Calculated properties

## Mn2Sb2O7 (Fd-3m), neutral O vacancy (4-fold site), 44-atom cell
DFT-r2SCAN results
remark: not the ground state
density of electronic states g(E) within roughly 0.4 eV on either side of the Fermi level: 0.068 states/eV per atom
spin polarization near the Fermi level: -12.82 %
cell spin magnetic moment: 40.11 μB
largest single-site spin moment (m_max): 4.598 μB

## tetragonal NiAu₄ intermetallic (#87), (110) surface, thickness t = 4.5 Å
DFT-PBEsol results
surface energy σ: 1.37 J m-2

## cubic ZrRuIrAl intermetallic (#216), Pd replacing Ru, 1 in every 8 substituted
DFT (LDA) results
computed HOMO-LUMO gap: 0.000 eV

## hexagonal yttrium palladium aluminum silicide (Y₃PdAl₃Si₂) (#189), (101̄0) surface, thickness t = 5.9 Å
mBEEF results
density of electronic states g(E) within roughly 0.2 eV on either side of the Fermi level: 0.338 states/eV per atom

## Mn₂GeO₄, slab cut parallel to the (010) plane, with a thickness of about 14 Å
DFT-PBEsol results
remark: not the ground state
work function φ: 4.01 eV

## Ag8In (I4/mmm), (001) surface, 4.1 Å film
HSEsol results
remark: doubtful: it includes the strain energy of another functional's geometry
surface energy σ: 1.04 J m-2

## TiAu2Al (Fm-3m), (110) surface, 11.3 Å film
r2SCAN+SOC results
surface energy σ: 1.38 J m-2

## AlVO4 (F-43m), Ti substituting for V, 12.5% Ti
mBEEF results
cell spin magnetic moment: 1 μB
largest single-site spin moment (m_max): 0.165 μB

## monoclinic Ge₂PtSe₂Te₂ (#12)
rVV10 results
polycrystalline shear modulus in the Voigt-Reuss-Hill approximation: 20.32 GPa
Young's modulus (Voigt–Reuss–Hill average): 51.22 GPa
Poisson's ratio (Hill): 0.260

## corundum-type Ga₂O₃
DFT-r2SCAN results
computed minimum direct energy gap: 3.717 eV
experimental value: smallest direct gap = 5.32 eV (corundum)

## rhombohedral indium gallium phosphide (In₆GaP₇) (#146), Se replacing P (site 3 of 3), 1 in every 14 substituted
WC results
computed largest eigenvalue gap in the neighborhood of the Fermi level: 0.453 eV
computed HOMO-LUMO gap: 0.000 eV

## orthorhombic Sr₄MgZn₃ intermetallic (#25), Hf replacing Sr (next to 2 Mg and 5 Zn), 1 in every 16 substituted
vdW-DF3-opt2 results
remark: doubtful: it includes the strain energy of another functional's geometry
substitutional energy: 1.48 eV

## monoclinic Ga₃AlPAs₃ (#7)
DFT-HSE06 results
computed largest eigenvalue gap in the neighborhood of the Fermi level: 0.394 eV
computed HOMO-LUMO gap: 0.394 eV

## hexagonal Co₄Ni₃Pd intermetallic (#187)
PET-OMat-S (machine-learned potential) results
polycrystalline shear modulus in the Voigt-Reuss-Hill approximation: 82.21 GPa
Young's modulus (Voigt–Reuss–Hill average): 214.5 GPa
C11: 307.3 GPa
C12: 139.3 GPa
C13: 105.8 GPa
C33: 332.5 GPa

## monoclinic Mg₃Cu₈Zn intermetallic (#8), neutral Cu vacancy (site 5 of 6), supercell size: 36 atoms
DFT-PBEsol results
density of electronic states g(E) within roughly 0.4 eV on either side of the Fermi level: 0.362 states/eV per atom

## rhombohedral Pb₈Bi₄I₃Br (#166)
SOGGA11 results
computed band gap E_g: 0.00 eV

## FePtCu2 (I-4m2)
HSE03 results
total magnetic moment per atom: 0.93 μB per atom

## monoclinic In₇GaP₆Sb₂ (#8)
DD-r2SCANH results
computed largest eigenvalue gap in the neighborhood of the Fermi level: 1.024 eV
computed HOMO-LUMO gap: 1.024 eV

## cubic palladium copper antimonide (PdCu₄Sb) (#216), neutral Sb vacancy, 24-atom cell, μ_i = μ_i(pure element)
DFT-HSE06 results
remark: doubtful: it includes the strain energy of another functional's geometry
E_f: 2.14 eV

## triclinic indium mercury telluride (In₂HgTe₂) (#2), neutral Te vacancy (6-fold site), supercell size: 30 atoms
DFT-PBEsol results
mean radial shift ⟨Δr⟩ of the defect's first neighbours (negative if inward): -0.286 Å
maximum host-atom displacement Δr_max: 1.622 Å

## monoclinic CrPS₃Te (#12), free-standing 2D crystal, N = 2 layers
rVV10 results
CBM depth below vacuum: 5.43 eV

## orthorhombic Sr₂AgGeSi₂ (#69)
DFT-HSE06 results
density of electronic states g(E) within roughly 0.4 eV on either side of the Fermi level: 0.145 states/eV per atom

## tetragonal Cr₃Pd₂ intermetallic (#139), (110) surface, thickness t = 3.9 Å
DFT-r2SCAN results
remark: doubtful: the cells may be in different spin or electronic states, so their differences needn't come from the stated change
work function φ: 4.93 eV

## AlBN2 (P-4m2), neutral N vacancy (next to 2 Al and 2 B), 32-atom cell, from the pure elements
DFT-PBEsol results
E_f: 4.93 eV

## orthorhombic Mg₂Cd₂S₃Te (#65), neutral Te vacancy, 32-atom cell, μ_i = μ_i(pure element)
DFT-HSE06 results
remark: doubtful: it includes the strain energy of another functional's geometry
E_f: 1.39 eV

## rhombohedral Sn₂SSe₃ (#166)
r2SCAN+D3(BJ) results
E_form: -0.47 eV atom⁻¹

## (100) orthorhombic KPbF₂Br surface (#63), thickness t = 8.9 Å
DFT-PBEsol results
CBM depth below vacuum: 2.25 eV

## monoclinic hafnium niobium aluminum carbide (Hf₄Nb₂Al₃C₃) (#15), neutral interstitial H, supercell size: 24 atoms
OFR2 results
density of electronic states g(E) within roughly 0.4 eV on either side of the Fermi level: 0.308 states/eV per atom

## CoCu (R-3m), (10-11) surface, 8.5 Å film
HISS results
computed band gap E_g: 0.00 eV

## monoclinic Ba₈Pt₂Pd₃ intermetallic (#12)
DFT-PBEsol results
density of electronic states g(E) within roughly 0.4 eV on either side of the Fermi level: 0.519 states/eV per atom

## monoclinic potassium gallium chromium oxide (KGaCr₂O₈) (#12), neutral K interstitial, supercell size: 36 atoms
DFT-PBEsol results
remark: doubtful: differences from other cells or methods may come from unequal k-meshes, smearings or other settings
largest single-site spin moment (m_max): 0.158 μB

## orthorhombic HfZr₅In₈ intermetallic (#65)
DFT-r2SCAN results
computed band gap E_g: 0.00 eV